{"compound": "In2GaAlN4", "space_group": "R3m", "method": "SCAN", "theoretical E_g (direct) [eV]": 0.634}
{"compound": "GaAlNAs", "space_group": "P3m1", "system": "(11-20) slab, slab thickness = 3.5 Å", "method": "PBEsol", "electron affinity [eV]": 3.2}
{"compound": "α-quartz SiO2", "space_group": "P3221", "system": "(0001) surface, 7.3 Å film", "method": "PBEsol", "specific surface energy [J/m2]": 2.4, "experiment": "SiO2 (quartz, P3121): mean surface energy = 0.78 J/m² (powder)"}
{"compound": "Ge5C", "space_group": "I-4m2", "system": "neutral point defect V_Ge (site 2 of 3), supercell size: 30 atoms", "method": "PBE", "D(E) averaged from about 0.4 eV below to about 0.4 eV above E_F [states/eV per atom]": 0.114}
{"compound": "Al2TeSe", "space_group": "R3m", "system": "two-dimensional structure, 2 monolayers", "method": "PBE+D3(BJ)", "remark": "doubtful", "IP [eV]": 5.1}
{"compound": "TiSiC2", "space_group": "P3m1", "system": "Nb substituting for Ti (site 3 of 4), 1 in 12", "method": "PBE", "remark": "doubtful", "M_tot per cell [μB]": 0.001, "largest local magnetic moment (spin contribution) [μB]": 0.000}
{"compound": "SnGe", "space_group": "R-3m", "system": "(0001) surface, 21.2 Å film, hydrogen-capped", "method": "r2SCAN", "IP [eV]": 4.5}
{"compound": "GeSb2Se4", "system": "Cl substituting for Se (next to 3 Ge) in a sheet, 1 in 16", "method": "r2SCAN", "remark": "doubtful: it includes the strain energy of another functional's geometry", "substitution energy E_sub [eV]": -0.3}
{"compound": "WV2MoO10", "space_group": "P-4", "system": "sheet, 1 layer", "method": "vdW-DF-C09", "largest local magnetic moment (spin contribution) [μB]": 0.885}
{"compound": "NaInSeTe", "space_group": "C2/m", "system": "(100) slab, slab thickness = 4.0 Å", "method": "PBEsol", "average nearest-neighbor distance [angstrom]": 2.788, "height difference between the highest and lowest nuclei in the film [angstrom]": 2.957, "shortest interatomic distance d_min [angstrom]": 2.627}
{"compound": "SiGe7", "space_group": "P-42m", "system": "neutral point defect V_Ge (site 1 of 3), biaxial ε_∥ = -1.5% on (001), 32 atoms/cell", "method": "PBE", "mean radial displacement of the defect's first coordination shell (positive outward) [angstrom]": -0.375, "maximum atomic displacement in the host lattice [angstrom]": 0.522}
{"compound": "A-lanthanum(III) oxide", "system": "point defect N_O (4-fold site), substitution level 1/18", "method": "r²SCAN+D3(BJ)", "remark": "doubtful: it includes the strain energy of another functional's geometry", "substitution energy E_sub [eV]": 5.9}
{"compound": "L12 Fe3Pd", "system": "(111) slab, slab thickness = 6.5 Å", "method": "MACE-MPA-0 (machine-learned potential)", "specific surface energy [J/m2]": 1.7}
{"compound": "Ru2Cu3Al5", "space_group": "C2/m", "system": "(110) slab, slab thickness = 11.9 Å", "method": "BLYP", "remark": "doubtful: it includes the strain energy of another functional's geometry", "specific surface energy [J/m2]": 1.2}
{"compound": "hafnium titanate", "space_group": "P2/c", "system": "(001) slab, slab thickness = 10.1 Å", "method": "PBE", "theoretical E_g (direct) [eV]": 2.241}
{"compound": "Si2GeN4", "space_group": "Imma", "method": "PBE", "a-axis length [angstrom]": 5.623, "cell length b [angstrom]": 5.642, "unit-cell edge length c [angstrom]": 7.966}